First-principles data

Mn2FeNi2CoAl2 in P-4m2 by PET-OMat-S (machine-learned potential) -> bulk modulus K 177 GPa
TaPt₂SSe₅ in P3m1 by rVV10 -> bulk modulus K 46 GPa
IrCoNi₄Al₆ in I4mm by PET-OMat-S (machine-learned potential) -> bulk modulus K 169 GPa
BaInTe2F in P4/mmm by GGA-PBEsol -> bulk modulus K 47 GPa
V₅Se₄ in I4/m by CHGNet 0.3.0 (machine-learned potential) -> bulk modulus K 65 GPa
CoCu₇ in Fm-3m by HSE (remark: not the ground state; doubtful) -> bulk modulus K 127 GPa
C3H7NO2Se in P212121 by MACE-MPA-0+D3(BJ) (machine-learned potential) -> bulk modulus K 25 GPa
Mn₄Ir₂Co in R-3m by PET-OMat-S (machine-learned potential) -> bulk modulus K 137 GPa
Fe₁₄CoIn in Cmmm by PET-OMat-S (machine-learned potential) -> bulk modulus K 140 GPa
SiP in R-3m by vdW-DF-C09 -> bulk modulus K 44 GPa
Ga₂AlN₂P in Imm2 by PET-MAD-S 1.6 (machine-learned potential) -> bulk modulus K 142 GPa
InSnSb in P6₃mc by MACE-MPA-0 (machine-learned potential) -> bulk modulus K 27 GPa
La3Rh2NiSn3 in P-62m by r²SCAN -> bulk modulus K 96 GPa
Co₃PtN in P-4m2 by MACE-MPA-0 (machine-learned potential) (remark: not the ground state) -> bulk modulus K 243 GPa
PdCu₂Li₂ in R-3m, on the lattice of PdCu2Zn2 by PET-OMat-S (machine-learned potential) -> bulk modulus K 52 GPa
CaRuIn in Pnma by GGA-PBEsol -> bulk modulus K 78 GPa
Co₃AgCu₄ in P2/m by PET-OMat-S (machine-learned potential) -> bulk modulus K 146 GPa
Fe₂Co₇ in P-31m by EAM (force field) -> bulk modulus K 165 GPa
Ti₂Mo₈AlNi in P-1 by EAM (force field) -> bulk modulus K 180 GPa
P₂Se₅ in C2/m by rev-vdW-DF2 -> bulk modulus K 29 GPa
W₄Ta₃ReSn₄ in Amm2 by PET-OMat-S (machine-learned potential) -> bulk modulus K 126 GPa
Hf₄C₃ in R-3m by SevenNet-l3i5 (machine-learned potential) -> bulk modulus K 209 GPa
L10 NiPd in P4/mmm by EAM (force field) -> bulk modulus K 155 GPa
NaO2Cl in C2/c by GGA-PBEsol -> bulk modulus K 24 GPa